Simulation summary

Task: estimate the r2SCAN+D3(BJ) result for 3R-moly disulfide (space group No. 160) (+3% strain along [11-20], no Poisson relaxation).
Answer: elastic strain energy 10.50 meV per atom and σ (uniaxial, tension positive) 6.329 GPa

Task: estimate the PBEsol result for Ga2InP3 (space group No. 119) (biaxial ε∥ = -1.5%, (001) plane).
Answer: cell volume per atom 21.4 Å³/atom

Task: estimate the r2SCAN+rVV10 result for GeSb2Te4 (space group R3m).
Answer: minimum optical phonon frequency ω_min at the Γ point (imaginary modes negative) 35.36 cm-1

Q: What does PBEsol give for GaAlN2 (space group P4/nmm) (+3% shear strain between [110] and [001]) (remark: without LO-TO splitting)?
A: The highest phonon wavenumber at q = 0 (without LO–TO splitting) is 714 cm-1.

Q: What does GLLB-SC give for AlAs (aluminium arsenide) ([001], [110] shear strain component = +3.6%)?
A: The computed energy band gap is 2.25 eV.
When unstrained AlAs (F-43m) is measured, the band gap is 2.17 eV (indirect, approximate).

Task: estimate the HISS result for BiBr6KNa2 (space group No. 146) (biaxial ε∥ = +1.6%, (0001) plane).
Answer: computed minimum direct energy gap 4.870 eV, elastic strain energy 1.278 meV per atom and direction-averaged in-plane stress σip (positive for tension) 0.371 GPa

Task: estimate the r2SCAN result for AlCuLa (space group No. 129).
Answer: electrical resistivity at 300 K 48.0 μΩ·cm

Task: estimate the r2SCAN-L result for HfZrS2Te2 (space group P-3m1) (+1.5% biaxial strain in the (0001) plane).
Answer: average DOS within approximately ±0.2 eV of the Fermi level 0.300 states/eV per atom